According to HSE06 hybrid DFT, a neutral vacant tungsten site (Vac_W) in tetragonal W₂Ta (I4/mmm, No. 139) (supercell of 27 atoms, under tungsten-rich conditions) (remark: doubtful: it includes the strain energy of another functional's geometry) has an E_form of 4.37 eV.
At the GGA-PBEsol level, a neutral platinum-on-iron antisite (Pt_Fe) (site 2 of 3) in monoclinic PdPt₄Fe₅ (C2/m, No. 12) (30 atoms per supercell, pure elements as reference) shows an E_form of 0.10 eV.
At the revTPSS level, a neutral vacant lead site (Vac_Pb) (site 4 of 4) in orthorhombic HgPb₇Te₈ (Pmmm, No. 47) (32 atoms per supercell, pure elements as reference) (remark: doubtful: it includes the strain energy of another functional's geometry) shows an E_form of 2.05 eV.
According to r2SCAN+D3(BJ)-ATM, a neutral vacant lanthanum site (Vac_La) in a sheet of LaHI₂ (64 atoms per supercell, pure elements as reference) (remark: doubtful: it includes the strain energy of another functional's geometry) has an E_form of 10.45 eV.